Relaxed structures from a DFT study of the reaction O-Zr(C5H5)(NMe2)2* + H2O → O-Zr(C5H5)(NMe2)(OH)* + HNMe2 (co-reactant's ligand exchange; following O-H* + ZrCp(NMe2)3 → O-Zr(C5H5)(NMe2)2* + HNMe2; the grafted Zr is bonded to two O and one OH of the surface) on hydroxylated monoclinic HfO2(001), with 7.6 bridging OH per nm²

They can include metastable forms, forms that only their symmetry keeps from distorting, and reference structures, such as a clean host or a free molecule. Many lattices were held, and may come from another functional. Learned potentials proposed many of the starting structures, and made any amorphous part.

A slab (9 C, 32 H, 32 Hf, 2 N, 72 O and 1 Zr atoms), relaxed in r2SCAN+rVV10 with the first 36 atoms held:
148
Lattice="10.179 0 0 0 10.3684 0 0 0 30" pbc="T T F"
H 3.292 1.962 6
H 8.381 1.962 6.001
H 3.289 7.146 6
H 8.379 7.145 6
O 3.831 1.323 6.473
O 8.92 1.324 6.473
O 3.829 6.508 6.472
O 8.919 6.507 6.472
H 0.565 0.193 6.641
H 5.654 0.192 6.641
H 0.564 5.377 6.64
H 5.653 5.374 6.643
O 4.339 3.886 6.775
O 9.429 3.885 6.775
O 4.34 9.07 6.774
O 9.429 9.07 6.774
O 1.188 0.791 7.1
O 6.277 0.791 7.099
O 1.187 5.975 7.099
O 6.276 5.973 7.1
Hf 2.993 4.966 7.691
Hf 8.083 4.966 7.691
Hf 2.994 10.15 7.691
Hf 8.083 10.15 7.691
Hf 5.069 2.406 7.925
Hf 10.158 2.406 7.924
Hf 5.069 7.59 7.924
Hf 10.158 7.59 7.924
O 1.733 3.438 8.218
O 6.823 3.437 8.218
O 1.733 8.621 8.218
O 6.823 8.621 8.218
O 3.591 1.225 9.029
O 8.681 1.225 9.029
O 3.592 6.409 9.028
O 8.681 6.409 9.028
O 4.034 3.886 9.302
O 9.123 3.888 9.298
O 4.034 9.069 9.312
O 9.124 9.074 9.313
O 5.906 1.638 9.826
O 0.806 1.653 9.844
O 0.808 6.839 9.835
O 5.902 6.829 9.823
Hf 2.468 2.77 10.192
Hf 7.556 2.767 10.188
Hf 2.455 7.968 10.204
Hf 7.551 7.956 10.197
Hf 4.688 5.407 10.644
Hf 9.782 5.401 10.644
Hf 4.709 0.21 10.655
Hf 9.8 0.21 10.666
O 1.295 4.264 10.927
O 6.378 4.26 10.921
O 1.314 9.464 10.948
O 6.396 9.438 10.957
O 3.135 1.318 11.592
O 8.218 1.323 11.606
O 3.116 6.516 11.594
O 8.215 6.51 11.582
O 8.701 3.828 11.837
O 3.607 3.833 11.852
O 3.624 9.034 11.886
O 8.718 9.02 11.88
O 5.464 0.897 12.52
O 0.337 6.061 12.532
O 5.444 6.103 12.505
O 0.342 0.868 12.571
Hf 2.04 4.936 12.796
Hf 7.133 4.954 12.773
Hf 7.163 10.138 12.833
Hf 2.079 10.14 12.865
Hf 4.245 2.359 13.242
Hf 9.349 2.397 13.249
Hf 4.261 7.59 13.261
Hf 9.391 7.596 13.271
O 0.841 3.491 13.604
O 5.918 3.502 13.592
O 0.938 8.614 13.573
O 5.951 8.692 13.622
O 2.667 1.317 14.147
O 7.812 6.46 14.127
O 7.79 1.298 14.195
O 2.7 6.448 14.153
O 3.164 3.921 14.406
O 8.232 3.95 14.359
O 3.229 9.159 14.517
O 8.285 9.154 14.46
O 4.958 1.725 15.208
O 4.993 6.868 15.182
O 10.001 1.827 15.309
O 10.09 6.94 15.273
Hf 6.704 2.752 15.434
Hf 1.672 2.698 15.487
Hf 1.716 7.938 15.51
Hf 6.712 7.91 15.462
Hf 3.747 5.353 15.729
Hf 8.828 5.378 15.717
Hf 8.882 0.24 15.879
Hf 3.875 0.208 16.067
O 0.521 9.592 16.119
O 0.456 4.394 16.324
O 5.596 4.416 16.256
O 5.573 9.307 16.503
H 1.153 10.293 16.479
O 2.203 1.141 16.64
H 1.098 5.092 16.594
H 6.239 5.089 16.599
O 7.196 1.135 16.668
O 2.408 6.41 16.706
O 7.439 6.387 16.668
O 2.935 3.741 16.895
O 8.03 3.734 16.871
O 8.003 8.858 16.929
H 8.765 3.163 17.122
O 2.863 8.936 17.074
H 3.416 8.225 17.416
H 8.556 8.193 17.35
H 2.57 3.896 17.771
H 6.169 2.541 18.1
N 4.72 0.951 18.228
Zr 6.655 10.103 18.154
N 8.979 0.399 18.281
H 4.522 3.072 18.359
H 10.074 8.944 18.46
C 5.237 2.281 18.601
H 0.843 0.028 18.691
H 8.191 2.324 18.717
H 9.968 2.261 18.662
H 6.017 6.958 18.697
H 2.84 1.582 18.944
C 9.057 1.7 18.943
C 10.037 9.951 18.881
H 3.038 10.209 18.919
C 3.56 0.773 19.118
C 6.206 7.816 19.329
H 8.421 7.747 19.523
H 5.428 2.326 19.689
C 7.487 8.243 19.746
H 4.191 8.673 19.69
C 5.259 8.721 19.838
H 9.1 1.588 20.039
H 9.923 9.863 19.972
H 3.848 0.81 20.178
C 7.33 9.41 20.526
C 5.954 9.715 20.575
H 8.12 9.975 21.001
H 5.515 0.179 21.105

A slab (7 C, 27 H, 32 Hf, 1 N, 73 O and 1 Zr atoms), relaxed in r2SCAN+rVV10 with the first 36 atoms held:
141
Lattice="10.179 0 0 0 10.3684 0 0 0 30" pbc="T T F"
H 3.292 1.962 6
H 8.381 1.962 6.001
H 3.289 7.146 6
H 8.379 7.145 6
O 3.831 1.323 6.473
O 8.92 1.324 6.473
O 3.829 6.508 6.472
O 8.919 6.507 6.472
H 0.565 0.193 6.641
H 5.654 0.192 6.641
H 0.564 5.377 6.64
H 5.653 5.374 6.643
O 4.339 3.886 6.775
O 9.429 3.885 6.775
O 4.34 9.07 6.774
O 9.429 9.07 6.774
O 1.188 0.791 7.1
O 6.277 0.791 7.099
O 1.187 5.975 7.099
O 6.276 5.973 7.1
Hf 2.993 4.966 7.691
Hf 8.083 4.966 7.691
Hf 2.994 10.15 7.691
Hf 8.083 10.15 7.691
Hf 5.069 2.406 7.925
Hf 10.158 2.406 7.924
Hf 5.069 7.59 7.924
Hf 10.158 7.59 7.924
O 1.733 3.438 8.218
O 6.823 3.437 8.218
O 1.733 8.621 8.218
O 6.823 8.621 8.218
O 3.591 1.225 9.029
O 8.681 1.225 9.029
O 3.592 6.409 9.028
O 8.681 6.409 9.028
O 4.034 3.885 9.301
O 9.123 3.888 9.3
O 4.035 9.07 9.311
O 9.123 9.074 9.316
O 0.808 1.649 9.842
O 5.906 1.639 9.824
O 0.81 6.836 9.833
O 5.902 6.83 9.82
Hf 2.466 2.771 10.193
Hf 7.556 2.767 10.188
Hf 2.458 7.965 10.201
Hf 7.548 7.958 10.198
Hf 4.689 5.405 10.642
Hf 9.783 5.403 10.644
Hf 4.709 0.212 10.655
Hf 9.797 0.212 10.666
O 1.29 4.26 10.932
O 6.381 4.259 10.92
O 1.309 9.457 10.949
O 6.397 9.445 10.954
O 3.131 1.322 11.6
O 8.22 1.324 11.607
O 3.117 6.515 11.595
O 8.217 6.514 11.581
O 3.606 3.839 11.848
O 8.703 3.828 11.842
O 3.624 9.029 11.879
O 8.715 9.026 11.89
O 5.467 0.906 12.513
O 0.337 6.067 12.533
O 5.452 6.105 12.493
O 0.351 0.877 12.565
Hf 2.037 4.935 12.801
Hf 7.141 4.961 12.77
Hf 7.16 10.14 12.84
Hf 2.075 10.133 12.852
Hf 4.25 2.368 13.242
Hf 9.352 2.395 13.255
Hf 4.26 7.574 13.256
Hf 9.39 7.598 13.273
O 0.84 3.487 13.615
O 5.91 3.535 13.597
O 0.921 8.633 13.587
O 5.956 8.678 13.606
O 7.819 6.46 14.131
O 2.689 1.284 14.181
O 7.794 1.298 14.197
O 2.696 6.447 14.157
O 3.148 3.927 14.399
O 8.236 3.956 14.367
O 3.221 9.131 14.488
O 8.285 9.154 14.484
O 4.978 1.737 15.16
O 5.005 6.836 15.179
O 10.013 1.812 15.317
O 10.095 6.946 15.272
Hf 6.703 2.787 15.437
Hf 1.674 2.716 15.518
Hf 1.713 7.932 15.517
Hf 6.712 7.903 15.459
Hf 8.843 5.386 15.727
Hf 3.737 5.345 15.755
Hf 8.882 0.246 15.892
Hf 3.83 0.213 15.953
O 0.508 9.585 16.176
O 0.49 4.39 16.32
O 5.573 4.386 16.33
O 5.564 9.356 16.404
H 1.132 10.259 16.573
O 2.239 1.182 16.686
O 7.213 1.209 16.661
H 1.114 5.028 16.732
H 6.218 5.044 16.688
O 2.416 6.43 16.709
O 7.459 6.403 16.675
O 2.964 3.74 16.948
O 8.039 3.766 16.881
O 7.93 8.884 16.972
O 2.868 8.979 17.059
H 8.747 3.182 17.173
H 3.587 3.106 17.328
H 8.462 8.225 17.431
H 3.438 8.278 17.394
O 4.763 1.033 17.824
Zr 6.568 10.215 18.057
N 8.906 0.409 18.304
H 4.08 1.028 18.501
H 9.931 8.921 18.532
H 8.102 2.328 18.744
H 9.882 2.279 18.706
H 5.56 7.206 18.789
H 0.734 10.338 18.835
C 8.974 1.708 18.975
C 9.9 9.927 18.958
C 5.795 8.095 19.36
H 3.853 9.173 19.464
H 7.976 7.845 19.731
C 4.905 9.127 19.715
C 7.079 8.438 19.844
H 9.714 9.833 20.039
H 9.008 1.59 20.07
C 5.639 10.114 20.423
C 6.98 9.678 20.515
H 5.241 0.664 20.837
H 7.787 10.207 21.002

A slab (7 C, 27 H, 32 Hf, 1 N, 73 O and 1 Zr atoms), relaxed in r2SCAN+rVV10 with the first 36 atoms held:
141
Lattice="10.179 0 0 0 10.3684 0 0 0 30" pbc="T T F"
H 3.292 1.962 6
H 8.381 1.962 6.001
H 3.289 7.146 6
H 8.379 7.145 6
O 3.831 1.323 6.473
O 8.92 1.324 6.473
O 3.829 6.508 6.472
O 8.919 6.507 6.472
H 0.565 0.193 6.641
H 5.654 0.192 6.641
H 0.564 5.377 6.64
H 5.653 5.374 6.643
O 4.339 3.886 6.775
O 9.429 3.885 6.775
O 4.34 9.07 6.774
O 9.429 9.07 6.774
O 1.188 0.791 7.1
O 6.277 0.791 7.099
O 1.187 5.975 7.099
O 6.276 5.973 7.1
Hf 2.993 4.966 7.691
Hf 8.083 4.966 7.691
Hf 2.994 10.15 7.691
Hf 8.083 10.15 7.691
Hf 5.069 2.406 7.925
Hf 10.158 2.406 7.924
Hf 5.069 7.59 7.924
Hf 10.158 7.59 7.924
O 1.733 3.438 8.218
O 6.823 3.437 8.218
O 1.733 8.621 8.218
O 6.823 8.621 8.218
O 3.591 1.225 9.029
O 8.681 1.225 9.029
O 3.592 6.409 9.028
O 8.681 6.409 9.028
O 4.033 3.885 9.303
O 9.124 3.888 9.299
O 4.034 9.069 9.31
O 9.123 9.074 9.316
O 0.808 1.65 9.843
O 5.906 1.639 9.822
O 0.81 6.836 9.833
O 5.902 6.83 9.821
Hf 2.466 2.771 10.194
Hf 7.556 2.768 10.187
Hf 2.457 7.966 10.201
Hf 7.548 7.958 10.197
Hf 4.687 5.406 10.644
Hf 9.784 5.403 10.643
Hf 4.71 0.211 10.653
Hf 9.798 0.212 10.666
O 1.292 4.262 10.931
O 6.38 4.262 10.918
O 6.397 9.442 10.953
O 1.309 9.457 10.951
O 3.131 1.32 11.6
O 8.221 1.325 11.604
O 3.116 6.517 11.596
O 8.218 6.515 11.583
O 8.703 3.83 11.839
O 3.604 3.84 11.855
O 3.624 9.032 11.879
O 8.715 9.025 11.891
O 5.47 0.905 12.506
O 0.339 6.066 12.532
O 5.449 6.108 12.496
O 0.348 0.875 12.567
Hf 2.038 4.933 12.801
Hf 7.138 4.963 12.769
Hf 7.161 10.14 12.838
Hf 2.074 10.132 12.857
Hf 4.251 2.359 13.242
Hf 9.35 2.396 13.25
Hf 4.26 7.584 13.257
Hf 9.387 7.594 13.274
O 0.846 3.487 13.609
O 5.909 3.532 13.587
O 0.921 8.627 13.587
O 5.954 8.687 13.613
O 7.81 6.463 14.133
O 2.681 1.288 14.178
O 7.794 1.297 14.189
O 2.7 6.441 14.156
O 3.16 3.914 14.421
O 8.233 3.956 14.362
O 3.218 9.132 14.49
O 8.284 9.152 14.486
O 4.977 1.727 15.149
O 4.996 6.857 15.184
O 10.007 1.821 15.306
O 10.095 6.935 15.271
Hf 6.698 2.784 15.426
Hf 1.668 2.709 15.508
Hf 1.713 7.929 15.514
Hf 6.706 7.917 15.469
Hf 3.75 5.349 15.741
Hf 8.826 5.389 15.728
Hf 8.891 0.244 15.885
Hf 3.818 0.22 15.991
O 0.51 9.58 16.163
O 0.468 4.396 16.329
O 5.587 4.401 16.308
O 5.558 9.354 16.437
H 1.106 5.098 16.604
H 1.135 10.265 16.553
O 2.194 1.17 16.675
O 7.239 1.22 16.655
H 6.23 5.066 16.66
O 2.405 6.402 16.71
O 7.445 6.41 16.678
O 2.974 3.727 16.933
O 8.03 3.768 16.88
O 7.932 8.892 16.976
O 2.855 8.955 17.051
H 8.741 3.18 17.152
H 8.465 8.241 17.445
H 3.435 8.277 17.413
O 4.753 0.98 17.799
H 2.589 3.91 17.794
H 4.406 1.845 18.04
Zr 6.581 10.238 18.061
N 8.925 0.411 18.294
H 9.943 8.919 18.525
H 8.125 2.331 18.737
H 9.902 2.284 18.672
H 5.576 7.247 18.841
H 0.754 10.332 18.82
C 9.919 9.926 18.948
C 9 1.712 18.958
C 5.81 8.143 19.403
H 3.88 9.255 19.458
C 4.923 9.184 19.736
H 7.99 7.89 19.786
C 7.095 8.488 19.886
H 9.733 9.837 20.029
H 9.051 1.598 20.052
C 5.658 10.18 20.427
C 6.998 9.741 20.533
H 5.259 0.743 20.807
H 7.806 10.272 21.016

A slab (7 C, 27 H, 32 Hf, 1 N, 73 O and 1 Zr atoms), relaxed in r2SCAN+rVV10 with the first 36 atoms held:
141
Lattice="10.179 0 0 0 10.3684 0 0 0 30" pbc="T T F"
H 3.292 1.962 6
H 8.381 1.962 6.001
H 3.289 7.146 6
H 8.379 7.145 6
O 3.831 1.323 6.473
O 8.92 1.324 6.473
O 3.829 6.508 6.472
O 8.919 6.507 6.472
H 0.565 0.193 6.641
H 5.654 0.192 6.641
H 0.564 5.377 6.64
H 5.653 5.374 6.643
O 4.339 3.886 6.775
O 9.429 3.885 6.775
O 4.34 9.07 6.774
O 9.429 9.07 6.774
O 1.188 0.791 7.1
O 6.277 0.791 7.099
O 1.187 5.975 7.099
O 6.276 5.973 7.1
Hf 2.993 4.966 7.691
Hf 8.083 4.966 7.691
Hf 2.994 10.15 7.691
Hf 8.083 10.15 7.691
Hf 5.069 2.406 7.925
Hf 10.158 2.406 7.924
Hf 5.069 7.59 7.924
Hf 10.158 7.59 7.924
O 1.733 3.438 8.218
O 6.823 3.437 8.218
O 1.733 8.621 8.218
O 6.823 8.621 8.218
O 3.591 1.225 9.029
O 8.681 1.225 9.029
O 3.592 6.409 9.028
O 8.681 6.409 9.028
O 4.033 3.885 9.303
O 9.124 3.888 9.299
O 4.034 9.069 9.31
O 9.124 9.074 9.315
O 0.808 1.65 9.843
O 5.906 1.64 9.823
O 0.81 6.837 9.833
O 5.902 6.831 9.821
Hf 2.466 2.771 10.194
Hf 7.556 2.768 10.187
Hf 2.457 7.966 10.201
Hf 7.548 7.958 10.197
Hf 4.688 5.406 10.644
Hf 9.784 5.403 10.643
Hf 4.71 0.212 10.653
Hf 9.798 0.212 10.666
O 1.292 4.262 10.93
O 6.381 4.262 10.917
O 6.398 9.444 10.952
O 1.309 9.457 10.95
O 3.13 1.32 11.6
O 8.221 1.324 11.604
O 3.116 6.518 11.596
O 8.218 6.514 11.582
O 8.703 3.829 11.838
O 3.604 3.84 11.854
O 3.624 9.032 11.878
O 8.715 9.024 11.889
O 5.469 0.904 12.507
O 0.339 6.065 12.532
O 5.449 6.107 12.496
O 0.348 0.874 12.567
Hf 2.038 4.933 12.802
Hf 7.139 4.963 12.769
Hf 7.161 10.14 12.837
Hf 2.074 10.132 12.856
Hf 4.251 2.36 13.242
Hf 9.35 2.397 13.25
Hf 4.259 7.583 13.256
Hf 9.387 7.595 13.274
O 0.846 3.485 13.609
O 5.91 3.53 13.587
O 0.921 8.626 13.586
O 5.954 8.684 13.609
O 7.81 6.464 14.132
O 2.683 1.286 14.18
O 7.795 1.297 14.189
O 2.699 6.441 14.156
O 3.16 3.914 14.42
O 8.233 3.957 14.361
O 3.218 9.131 14.489
O 8.284 9.153 14.482
O 4.975 1.73 15.151
O 4.996 6.856 15.183
O 10.006 1.822 15.306
O 10.095 6.936 15.271
Hf 6.697 2.784 15.427
Hf 1.668 2.709 15.509
Hf 1.713 7.929 15.514
Hf 6.705 7.916 15.466
Hf 3.749 5.349 15.741
Hf 8.826 5.389 15.727
Hf 8.888 0.246 15.884
Hf 3.815 0.221 15.988
O 0.508 9.58 16.162
O 0.469 4.397 16.328
O 5.587 4.401 16.308
O 5.557 9.354 16.43
H 1.107 5.099 16.603
H 1.131 10.264 16.555
O 2.193 1.172 16.676
O 7.236 1.22 16.655
H 6.231 5.067 16.658
O 2.406 6.403 16.71
O 7.444 6.41 16.677
O 2.975 3.728 16.931
O 8.032 3.768 16.879
O 7.932 8.893 16.97
H 8.745 3.179 17.147
O 2.853 8.956 17.05
H 8.463 8.242 17.441
H 3.431 8.277 17.413
O 4.75 0.976 17.799
H 2.594 3.907 17.795
H 4.405 1.843 18.039
Zr 6.575 10.233 18.057
N 8.918 0.41 18.297
H 9.94 8.919 18.522
H 8.116 2.329 18.737
H 9.893 2.278 18.699
H 5.528 7.247 18.809
H 0.747 10.333 18.825
C 9.912 9.924 18.949
C 8.986 1.707 18.969
C 5.78 8.134 19.378
H 3.867 9.272 19.462
H 7.959 7.844 19.739
C 4.911 9.183 19.731
C 7.074 8.455 19.852
H 9.726 9.83 20.03
H 9.021 1.587 20.063
C 5.666 10.16 20.426
C 7 9.702 20.515
H 5.283 0.724 20.821
H 7.819 10.216 20.998

A slab (7 C, 27 H, 32 Hf, 1 N, 73 O and 1 Zr atoms), relaxed in r2SCAN+rVV10 with the first 36 atoms held:
141
Lattice="10.179 0 0 0 10.3684 0 0 0 30" pbc="T T F"
H 3.292 1.962 6
H 8.381 1.962 6.001
H 3.289 7.146 6
H 8.379 7.145 6
O 3.831 1.323 6.473
O 8.92 1.324 6.473
O 3.829 6.508 6.472
O 8.919 6.507 6.472
H 0.565 0.193 6.641
H 5.654 0.192 6.641
H 0.564 5.377 6.64
H 5.653 5.374 6.643
O 4.339 3.886 6.775
O 9.429 3.885 6.775
O 4.34 9.07 6.774
O 9.429 9.07 6.774
O 1.188 0.791 7.1
O 6.277 0.791 7.099
O 1.187 5.975 7.099
O 6.276 5.973 7.1
Hf 2.993 4.966 7.691
Hf 8.083 4.966 7.691
Hf 2.994 10.15 7.691
Hf 8.083 10.15 7.691
Hf 5.069 2.406 7.925
Hf 10.158 2.406 7.924
Hf 5.069 7.59 7.924
Hf 10.158 7.59 7.924
O 1.733 3.438 8.218
O 6.823 3.437 8.218
O 1.733 8.621 8.218
O 6.823 8.621 8.218
O 3.591 1.225 9.029
O 8.681 1.225 9.029
O 3.592 6.409 9.028
O 8.681 6.409 9.028
O 4.033 3.885 9.3
O 9.124 3.888 9.299
O 4.035 9.07 9.311
O 9.123 9.074 9.316
O 0.808 1.649 9.842
O 5.905 1.64 9.825
O 0.81 6.836 9.833
O 5.902 6.831 9.82
Hf 2.466 2.771 10.193
Hf 7.557 2.767 10.188
Hf 2.458 7.965 10.201
Hf 7.548 7.958 10.198
Hf 4.689 5.404 10.642
Hf 9.783 5.402 10.644
Hf 4.71 0.212 10.655
Hf 9.797 0.212 10.666
O 1.29 4.259 10.932
O 6.381 4.26 10.919
O 1.309 9.457 10.949
O 6.398 9.445 10.953
O 3.131 1.321 11.6
O 8.22 1.324 11.607
O 3.117 6.515 11.595
O 8.217 6.514 11.581
O 3.607 3.839 11.848
O 8.703 3.828 11.841
O 3.624 9.029 11.879
O 8.715 9.026 11.889
O 5.467 0.905 12.513
O 0.337 6.067 12.533
O 5.451 6.105 12.492
O 0.351 0.877 12.565
Hf 2.037 4.934 12.801
Hf 7.141 4.962 12.769
Hf 7.16 10.14 12.84
Hf 2.075 10.133 12.852
Hf 4.25 2.369 13.242
Hf 9.352 2.395 13.255
Hf 4.26 7.574 13.255
Hf 9.39 7.598 13.273
O 0.841 3.486 13.614
O 5.911 3.534 13.594
O 0.921 8.634 13.588
O 5.956 8.678 13.605
O 7.818 6.461 14.131
O 2.691 1.282 14.182
O 7.795 1.298 14.196
O 2.695 6.446 14.156
O 3.148 3.927 14.398
O 8.236 3.956 14.365
O 3.221 9.13 14.487
O 8.285 9.154 14.483
O 4.978 1.738 15.159
O 5.004 6.838 15.179
O 10.013 1.812 15.317
O 10.094 6.947 15.272
Hf 6.703 2.788 15.435
Hf 1.674 2.716 15.519
Hf 1.712 7.933 15.517
Hf 6.711 7.904 15.458
Hf 8.843 5.387 15.727
Hf 3.737 5.346 15.754
Hf 8.882 0.246 15.891
Hf 3.828 0.215 15.95
O 0.507 9.584 16.179
O 0.491 4.391 16.319
O 5.574 4.387 16.327
O 5.564 9.358 16.402
H 1.131 10.258 16.577
O 2.239 1.183 16.686
O 7.214 1.211 16.658
H 1.115 5.031 16.729
H 6.219 5.047 16.683
O 2.415 6.43 16.709
O 7.459 6.403 16.675
O 2.966 3.74 16.948
O 8.04 3.767 16.879
O 7.93 8.885 16.971
O 2.868 8.978 17.057
H 8.748 3.181 17.168
H 3.588 3.106 17.326
H 8.46 8.224 17.43
H 3.438 8.277 17.391
O 4.762 1.035 17.821
Zr 6.566 10.218 18.055
N 8.902 0.411 18.307
H 4.079 1.028 18.499
H 9.927 8.923 18.54
H 8.1 2.332 18.742
H 9.879 2.279 18.712
H 5.574 7.209 18.795
H 0.726 10.341 18.852
C 8.969 1.711 18.977
C 9.892 9.928 18.967
C 5.802 8.102 19.364
H 3.855 9.17 19.458
H 7.983 7.863 19.744
C 4.906 9.13 19.712
C 7.083 8.453 19.851
H 9.699 9.834 20.047
H 8.998 1.593 20.072
C 5.633 10.124 20.417
C 6.976 9.695 20.515
H 5.23 0.674 20.825
H 7.778 10.229 21.005

A slab (7 C, 27 H, 32 Hf, 1 N, 73 O and 1 Zr atoms), relaxed in r2SCAN+rVV10 with the first 36 atoms held:
141
Lattice="10.179 0 0 0 10.3684 0 0 0 30" pbc="T T F"
H 3.292 1.962 6
H 8.381 1.962 6.001
H 3.289 7.146 6
H 8.379 7.145 6
O 3.831 1.323 6.473
O 8.92 1.324 6.473
O 3.829 6.508 6.472
O 8.919 6.507 6.472
H 0.565 0.193 6.641
H 5.654 0.192 6.641
H 0.564 5.377 6.64
H 5.653 5.374 6.643
O 4.339 3.886 6.775
O 9.429 3.885 6.775
O 4.34 9.07 6.774
O 9.429 9.07 6.774
O 1.188 0.791 7.1
O 6.277 0.791 7.099
O 1.187 5.975 7.099
O 6.276 5.973 7.1
Hf 2.993 4.966 7.691
Hf 8.083 4.966 7.691
Hf 2.994 10.15 7.691
Hf 8.083 10.15 7.691
Hf 5.069 2.406 7.925
Hf 10.158 2.406 7.924
Hf 5.069 7.59 7.924
Hf 10.158 7.59 7.924
O 1.733 3.438 8.218
O 6.823 3.437 8.218
O 1.733 8.621 8.218
O 6.823 8.621 8.218
O 3.591 1.225 9.029
O 8.681 1.225 9.029
O 3.592 6.409 9.028
O 8.681 6.409 9.028
O 4.034 3.886 9.304
O 9.123 3.888 9.302
O 4.031 9.07 9.312
O 9.126 9.073 9.312
O 0.811 1.647 9.839
O 5.902 1.642 9.827
O 0.809 6.836 9.829
O 5.904 6.829 9.826
Hf 2.467 2.771 10.196
Hf 7.553 2.769 10.189
Hf 2.454 7.965 10.203
Hf 7.555 7.953 10.195
Hf 4.693 5.405 10.648
Hf 9.784 5.402 10.644
Hf 4.696 0.216 10.651
Hf 9.802 0.211 10.665
O 1.3 4.267 10.927
O 6.379 4.258 10.931
O 6.39 9.444 10.937
O 1.307 9.45 10.963
O 3.13 1.323 11.598
O 8.221 1.327 11.597
O 3.121 6.519 11.594
O 8.219 6.51 11.584
O 8.702 3.841 11.849
O 3.618 3.831 11.858
O 3.621 9.037 11.888
O 8.712 9.019 11.877
O 5.457 0.897 12.516
O 0.359 6.081 12.52
O 5.436 6.088 12.52
O 0.351 0.884 12.558
Hf 2.054 4.942 12.796
Hf 7.128 4.946 12.797
Hf 7.14 10.126 12.801
Hf 2.082 10.146 12.869
Hf 9.353 2.405 13.24
Hf 4.27 2.374 13.262
Hf 4.261 7.594 13.268
Hf 9.387 7.576 13.265
O 0.85 3.497 13.587
O 5.946 3.486 13.616
O 0.884 8.678 13.624
O 5.954 8.679 13.601
O 7.814 6.447 14.131
O 2.71 1.312 14.17
O 7.778 1.275 14.166
O 2.694 6.459 14.156
O 3.174 3.932 14.406
O 8.244 3.932 14.402
O 8.258 9.113 14.446
O 3.204 9.154 14.509
O 4.998 6.898 15.198
O 5 1.741 15.258
O 10.013 1.802 15.251
O 10.092 6.939 15.264
Hf 1.659 2.716 15.48
Hf 6.746 2.742 15.501
Hf 1.695 7.971 15.536
Hf 6.699 7.96 15.499
Hf 8.852 0.21 15.733
Hf 3.742 5.38 15.728
Hf 8.817 5.404 15.739
Hf 3.84 0.239 16.054
O 5.607 4.437 16.239
O 0.439 4.397 16.311
O 0.46 9.594 16.278
O 5.59 9.409 16.399
O 2.162 1.176 16.641
H 1.084 5.084 16.597
H 1.106 10.306 16.589
O 7.422 1.166 16.735
H 6.223 5.082 16.654
O 2.406 6.444 16.703
O 7.481 6.489 16.683
O 2.904 3.786 16.879
O 8.015 3.793 16.953
O 2.87 8.968 17.064
O 8.06 9.051 17.066
H 8.716 3.205 17.255
H 3.414 8.264 17.432
H 8.652 8.373 17.407
H 2.568 3.911 17.77
H 6.072 2.429 17.994
H 4.417 3.014 18.116
N 4.583 0.895 18.231
H 5.335 6.928 18.212
Zr 6.444 9.994 18.317
C 5.111 2.258 18.476
H 7.921 1.608 18.97
H 2.776 1.66 19.015
C 5.661 7.613 18.984
H 2.836 10.28 18.957
H 7.831 7.174 19.085
C 3.436 0.795 19.156
O 7.609 0.819 19.423
C 6.992 7.747 19.451
H 5.285 2.408 19.551
H 3.788 8.631 19.607
C 4.854 8.508 19.712
H 3.77 0.793 20.201
C 7.001 8.717 20.474
C 5.687 9.205 20.622
H 7.873 9.087 20.993
H 5.379 9.984 21.305
